Computed values

RuPd<sub>4</sub>AlI<sub>2</sub>, two-dimensional crystal by PBEsol → electronic density of states near the Fermi level (within about 0.2 eV) 0.877 states/eV per atom
ZrGeSi2O8 (space group Imm2) by PBEsol → reciprocal of the direction-averaged inverse hole effective mass 1.575 m0
cubic perovskite barium stannate, starting symmetry: Pmmm by MACE-MPA-0+D3(BJ) (machine-learned potential) → bulk modulus 140 GPa [expt.: bulk modulus 146 GPa (cubic, ceramic)]
cubic NbMn<sub>2</sub>Al (space group Fm-3m), under biaxial strain of +1% in the (001) plane, other dimensions fixed by PBE → theoretical energy gap 0.00 eV
orthorhombic Hf<sub>2</sub>VCN<sub>2</sub> (space group Immm), (001) in-plane biaxial strain of -2.4% by PET-MAD-S 1.6 (machine-learned potential) → atomic volume 10.7 Å^3/atom
Mn<sub>2</sub>SbPSe<sub>6</sub>, two-dimensional crystal by PBE → a 6.515 Å, average nearest-neighbor distance ⟨d<sub>NN</sub>⟩ 2.439 Å, separation of the outermost nuclei along the surface normal 3.559 Å
trigonal Cd<sub>2</sub>SnS<sub>3</sub> (space group P-3m1) by r2SCAN (remark: doubtful: the gap is so narrow that the bands may be inverted) → reciprocal of the direction-averaged inverse hole effective mass 0.508 m0
HfZrTi2O8 (space group I-4), -2.4% biaxial strain in the (001) plane by PBE → a 4.867 Å, c-axis length 10.74 Å, D<sub>calc</sub> 6.441 g/cm³, average nearest-neighbor distance ⟨d<sub>NN</sub>⟩ 1.886 Å, shortest O–neighbor distance in the first coordination shell 1.840 Å, first-shell O bond distance (max.) 1.843 Å
La7Ni3 (space group P63mc), +3% shear strain between [11-20] and [0001] by optB88-vdW → electronic density of states near the Fermi level (within about 0.4 eV) 1.086 states/eV per atom
MgZn2O3 (space group Cmc21), Cmc21 order with 33% unlike pairs by PBEsol+D3 (remark: doubtful: it includes the strain energy of another functional's geometry) → formation energy -1.87 eV atom⁻¹
Al4GeSiS10 (space group Pmn21) by HSE06@PBE → theoretical energy gap 3.02 eV
FeRh2Pd (space group P4mm) by PBE → electronic density of states near the Fermi level (within about 0.2 eV) 1.412 states/eV per atom, average Fermi velocity 2.736 10⁵ m/s, spin polarization near E<sub>F</sub> -6.36 %, largest on-site spin moment 2.968 Bohr magnetons, Drude ħω_p (rms average over x, y and z) 5.338 eV, unscreened plasma energy in the basal plane 5.944 eV
rhombohedral Ba<sub>2</sub>LaSbO<sub>6</sub> (space group R-3) by GW (G₀W₀@PBEsol) → theoretical minimum direct band gap 5.954 eV
monoclinic Pt<sub>3</sub>CoSi<sub>4</sub> (space group Pm) by PBE → mean Co-site bond distance (CN = 10) 2.573 Å
YNb (space group Cm), -2% uniaxial strain along [100] by PBE → first-shell Nb bond distance (max.) 3.357 Å, strain averaged over the two transverse directions 0.875 %
rhombohedral Al<sub>2</sub>NP (space group R3m), under biaxial strain of +1.5% in the (0001) plane, other dimensions fixed by revPBE (remark: without LO-TO splitting) → highest phonon wavenumber at q = 0 (without LO–TO splitting) 614 cm-1